- α-cristobalite SiO₂ cut along the (101) plane and hydroxylated to 4.9 Q³ Si–OH groups per nm², etch step (*O)3Si(NH2) + HF(g) + H2O(g) → (*O)3SiF + H2O(g) + NH3(g) (HF replacing NH2, with H2O as the proton's relay), lateral cell size: 1.63 nm²: r2SCAN+rVV10 (remark: a proton is already shared or passed in the adsorbed state; other bonds change too) ZPE(TS) − ZPE(adsorbed reactant) 0.04 eV, zero-point vibrational energy (ZPVE) correction to the coadsorption energy of the two unreacted molecules 0.17 eV
- uncovered (111) face of copper, C atom (bonded to 3 H and C; one of 6 alike) of intact adsorbed Mo(NtBu)2(NMe2)2, surface concentration Γ = 0.67 nm⁻²: RPBE ΔSCF on r2SCAN+rVV10 geometries (remark: not checked against measurements; the hole is probably overscreened in this small cell; a charge-transfer final state, so the main line may lie higher) core-level C 1s binding-energy shift (relative to C bonded to 3 H and C in gaseous Mo(NtBu)2(NMe2)2, after adding the adsorbate-free surface's work function) 0.04 eV
- (001)-oriented monoclinic HfO₂ on amorphous SiO₂, Si atom (bonded to 4 O at 1.58 to 1.80 Å; 3.1 Å from the defect's centre; 3.8 Å into the amorphous SiO2 from the interface) at an O vacancy (charge +2; 2.0 Å into the amorphous SiO2 from the interface) in a stack: DFT-HSE06 (remark: one small model of the interface; atoms move off their sites) ground-state IAO charge of Si 1.84 e
- sphalerite (ZnS), vacant S site, M_tot = 0 μ_B at q = 0, M_tot = 1 μ_B at q = -1: DFT-r2SCAN (remark: from an extrapolated curve; such values missed their lab check) ΔE_rel at q = -1, initial geometry q = 0 0.74 eV, Huang–Rhys factor on the q = -1 potential energy surface, starting from the q = 0 structure 45
- aqueous reaction of water with the SiO₂ model cluster Si(OH)F₂-OSiH₃ that breaks the Si–O bond, in neat water with 2 additional explicit waters, associative route: PBE0-D3(BJ)/SMD//B3LYP-D4 (remark: this method missed its lab check) G_rel of the product complex (25 °C, reference: infinitely separated reactants) 12.3 kJ mol⁻¹
- the product complex of the gas-phase protolysis WH3(O)Cl + H2 → WH4(O) + HCl, singlet: ωB97X-D3(BJ) separation of the hydrogen and chlorine atoms between which the reaction forms a bond 1.29 Å, Mayer bond order for the hydrogen–chlorine bond established in the course of the reaction 0.94
- reactant complex of the gas-phase abstraction Ir(acac)(cod) + CH3 → Ir(CH3C(O)CHC(CH2)O)(cod) + CH4, doublet; acac: acetylacetonate, cod: 1,5-cyclooctadiene: ωB97X-D3(BJ) relative entropy at 298 K and 1 bar (vs. separated reactants) -148.3 J/(mol K), r(Ir–C) for the extra bond linking the two reactants 2.15 Å, MBO of the extra Ir–C bond between the two reactants 0.91, Hirshfeld group charge Q of the atoms originating from the first reactant 0.15 e, excess of spin-up over spin-down electrons on the first reactant's atoms 0.79
- clean InN(0001̄) 2x2, In adatom model, reaction GaH(g) → GaH* (adsorption of a growth species), 1.30 nm² simulation cell: HSE06-D3(BJ)//r2SCAN+rVV10 (remark: not checked against measurements; a bond of the slab itself opens) ΔE_ads (negative when energetically favorable) -4.30 eV
- insertion channel of the gas-phase SiF₂ + MoBr₄ reaction leading to Mo(SiBrF₂)Br₃: ωB97M-V//ωB97X-D3(BJ) (remark: this method missed its lab check on transition metals' reaction enthalpies) ΔHr(T = 298 K) -131.6 kJ mol⁻¹, reaction Gibbs energy ΔrG at 100 °C and 1 bar -71.7 kJ mol⁻¹, reaction Gibbs energy ΔrG at 200 °C and 1 bar -55.1 kJ mol⁻¹, reaction Gibbs energy ΔrG at 300 °C and 1 bar -38.5 kJ mol⁻¹, reaction Gibbs energy ΔrG at 400 °C and 1 bar -22.0 kJ mol⁻¹
- polar orthorhombic Hf₀.₅Zr₀.₅O₂(001) thin film (space group Pca2_1) with silicon-terminated CoSi₂(001) top and bottom electrodes shorted together, 8 cation planes thick, ordered alloy, fluorite-type CoSi2 strained to fit the film, abrupt single-domain model, polarization counted from cubic fluorite, with 1 O added for each outermost cation at its top interface, polarized toward the top interface, at the interface that the polarization points toward: r2SCAN+rVV10 (remark: not checked against measurements; the electrode is strained by up to 5.1%; an electrode reconstructed) d_int (last cation plane of the film to first plane of the electrode) 2.71 Å, first-layer buckling of the electrode 0.10 Å, net Bader charge on the half of the electrode adjacent to the interface 9.72 e/nm², mean Bader charge on the outermost oxygen atoms of the film -1.46 e, maximum protrusion of film oxygen beyond the film's outermost cations 1.07 Å
- amorphous indium gallium zinc oxide with an atomic ratio of In:Ga:Zn = 2:3:1, O atom (bonded to 1 In and 3 Ga; 3.94 Å from the defect) at interstitial H (charge -1; as a hydroxyl; nearest metals Ga at 2.3 Å, In at 2.7 Å, In at 2.8 Å, In at 3.1 Å and Ga at 3.2 Å): HSE06 on r2SCAN geometries (remark: such values missed their lab check; a learned potential made the glass; it may ionize in a larger cell; metals trap two of the electrons, and in HSE06 such forms are almost never as stable as charge +1) electric quadrupole coupling constant C_Q of the O-17 nucleus 2.94 MHz
- P3̅m1 HfS₂ with N at 6.2×10²⁰ cm⁻³ on 2.08% of S sites, bulk layered material, ordered neutral dopants, lattice constants fixed at pristine r2SCAN+rVV10 values, SOC neglected: HSE06 on r2SCAN+rVV10 geometries (remark: not checked against measurements) distance of EF below the VB edge 0.133 eV, height of the conduction-band minimum (CBM) above the Fermi energy 2.073 eV
- amorphous oxide of Ga and Zn in the atomic ratio 1:5, Zn atom (bonded to 4 O at 1.94 to 1.97 Å), undefected host, quenched structure no. 7: LAK on r2SCAN geometries (remark: such values missed their lab check; a learned potential made the glass) QCC C_Q for Zn-67 -9.6 MHz
- amorphous oxide of In and Zn in the atomic ratio 1:1, O atom (of a hydroxyl; neighbours Zn at 2.07 Å (which has 4 O), Zn at 2.07 Å (4 O), Zn at 2.07 Å (4 O); H at 0.987 Å; 0.99 Å from the defect) at interstitial H (charge +1; as a hydroxyl; nearest metals Zn at 2.3 Å, Zn at 2.3 Å, Zn at 2.6 Å, Zn at 2.9 Å and In at 3.0 Å): LAK ΔSCF on r2SCAN geometries (remark: a learned potential made the glass; without the cell's charged background, about 0.2 eV higher per unit of positive charge) core-electron binding energy shift ΔCEBE of O 1s from the O mean in the defect-free film 1.66 eV
- Sn substituting for Ni at the Σ3 (111)[1-10] symmetric tilt grain boundary in CsCl-type NiAl, 1.76 solute atoms per nm²: DFT-PBEsol (remark: not checked against measurements) ΔE_seg, most stable site, referenced to the like site in bulk NiAl (negative for binding) -1.28 eV
- wurtzite BeO, complex of a Li substitutional on Be and a B substitutional on Be, ground-state configuration in each charge state: DFT-HSE06 (remark: not checked against measurements) V_rel (q = 0) 1.8 Å^3, dE_f/dε for biaxial strain in the (001) plane, tension positive, q = 0 -58 meV/%, lowest slope of formation energy vs. tensile strain among defect orientations, uniaxial stress along [100], charge 0 -36 meV/%, strain sensitivity of the defect formation energy under [100] uniaxial tensile stress, signed maximum over orientations (q = 0) -15 meV/%
- hydroxylated β-Ga2O3(010), with 5.8 terminal OH and 5.8 bridging OH per nm², surface O atom (bonded to H and Ga, and to Ga of the adsorbate; 0.3 Å below the adsorbate-free surface's top heavy atom) beside the adsorbed product of the step O-GaMe2* + H2O → O-GaMe(OH)* + CH4 (earlier: GaMe3 binds at O-H and loses Me as CH4), coverage 0.73 per nm²: r2SCAN+rVV10 (remark: the product may have lower forms) internuclear distance of the oxygen-hydrogen bond 0.96 Å, internuclear distance of the oxygen-gallium bond 1.96 Å, length of the O-Ga bond to the adsorbed species 1.96 Å
- CoSi₂ in #225, zinc impurity atoms dissolved, element-rich limits at μi = μi(pure element) or where a vacancy formation energy reaches zero, other compounds neglected: optB86b-vdW on r2SCAN geometries (remark: not checked against measurements) Co-rich equilibrium activation enthalpy of interstitial diffusion, with its most stable site as the zero of energy 3.71 eV, Si-rich equilibrium activation enthalpy of interstitial diffusion, with its most stable site as the zero of energy 3.35 eV
- a free-standing (001) film of 6 cation layers cut from monoclinic (P21/c) Hf0.5Zr0.5O2, Hf and Zr in alternate planes, 2×1 cell, bare, doped with 2 N for O and 1 O vacancy per 53 Å² cell, dopants in the second cation layer at the face with the lower vacuum level before doping: one-shot HSE06 on r2SCAN+rVV10 orbitals and geometries (remark: not checked against measurements; the k-mesh can miss a band edge) ionization potential, face with the higher vacuum level before doping 8.08 eV, surface ionization energy, face with the lower undoped-film vacuum level 7.75 eV, electron affinity at the face with the higher vacuum level before doping 3.48 eV, EA, face with the lower undoped vacuum level 3.15 eV, computed band gap (counting any surface states) 4.60 eV
- LaAlO₃ in the amorphous state, reaction Al-O + CH3OH → Al-OCH3 + H-O of one molecule with one Al-O bond, for one 1.72 Å Al–O bond chosen for a low-energy transition state, attacked Al bonded to 4 O, leaving O bonded to 1 Al and 2 La at 103° and 143° to that bond: r2SCAN on r2SCAN+rVV10 geometries (remark: barely checked against measurements; a learned potential made the glass; other bonds change too; probably about 0.2 eV too low, to judge by coupled cluster on molecules; the search is unsure in glasses with a metal; includes the molecule's move from another atom, where it may react more easily; the attacked bond doesn't fully break; a higher saddle may lie on the way) barrier to reaction from the molecule's energetically most favourable state beside the bond 0.54 eV
- GaN (wurtzite), Mg content 6.25% and W content 2.08% of cation sites, cell relaxed to zero stress, single Ga₄₄Mg₃WN₄₈ SQS, all units switched together via the layered hexagonal phase: r2SCAN+rVV10 (remark: not checked against measurements) switching barrier Eb 412.7 meV per formula unit, energy of the switched state referenced to the as-built state, dopants staying on the same sites -3.0 meV per formula unit, half of the polarisation reversal 2P_s along the c-axis 132.4 μC/cm²
- a-InGaZnO₄ (low density, 4.75 g/cc), O atom (bonded to 2 In, 1 Ga and 1 Zn; 3.37 Å from the defect) at two interstitial H from a split H2 (charge 0; as one H on metal and a hydroxyl; the metals nearest to either H are Zn at 1.9 Å, In at 1.9 Å, Ga at 2.4 Å, In at 2.5 Å and Zn at 3.2 Å): DFT-r2SCAN (remark: such values missed their lab check; a learned potential made the glass) electric quadrupole coupling constant C_Q of the O-17 nucleus 1.85 MHz, quadrupolar asymmetry 0.71
- InAl₃P₄ in #215, Ce substitutional on In, alloy with an ordered atomic arrangement: G0W0 from r2SCAN + r2SCAN relaxation energies (remark: less sure for a partly filled d or f shell; the host's gap may be too narrow; a doubtful quasiparticle; not converged with the cell's size; not checked against measurements) charge-state transition level (0/+) referenced to the VBM 0.73 eV
- cubic Y2O3 in Ia-3, Zr on Y's site next to a vacancy of Y, charge -2, on the Y site with 6 O at 2.28 Å and the Y site with 6 O at 2.25 to 2.33 Å, atom: O with 1 Zr at 2.08 Å and 2 Y at 2.18 to 2.19 Å, 2.1 Å from the defect: PBEsol ΔSCF on r2SCAN geometries (remark: such values missed their lab check) O 1s core-level shift (CLS) referenced to the ideal bulk crystal -0.77 eV